Simulation summary

Within hybrid DFT (HSE06), P on C's site next to a vacancy of C in 4H-SiC (space group P63mc) (in its lowest form at each charge) (remark: not checked against measurements) is found to have a relaxation volume (charge state -1, electron reservoir at the VBM) of 10.2 Å³, a V_rel (q = -1, EF = CBM) of 9.8 Å³, a gradient of formation energy against tensile biaxial strain, (001) plane, charge -1, p-type limit (EF at VBM) of -124 meV/%, a strain derivative of the defect formation energy for uniaxial stress along [100] (tensile strain positive), charge state -1, EF at the VBM, minimum over defect orientations of -178 meV/% and a formation energy change per unit tensile strain under [100] uniaxial stress, highest value over orientations, q = -1, EF at the valence band maximum of 18 meV/%.
Within DD-r2SCAN, a substitutional technetium impurity at the hafnium site in monoclinic hafnium oxide (spin-polarized, total moment 1 μB at charge state -2 and 0 μB at charge state -3) (remark: one charge is never the lowest (negative U)) is found to have a generalised configuration coordinate offset ΔQ between the -2 and -3 charge states of 6.95 amu^½ Å and a maximum atomic displacement between charge states -2 and -3 of 0.81 Å.